| Crystal | Symmetry | System | Functional | Computed bandgap energy [eV] |
|---|---|---|---|---|
| TaNbCo<sub>6</sub> | P-6m2, No. 187 | [11-20] axis strained by +1.5%, remaining dimensions unchanged | GGA-PBEsol | 0.0 |
| trigonal Sc$_{2}$BiLaO$_{6}$ | P3m1, no. 156 | at a pressure of 5 GPa | DFT-LDA | 1.9 |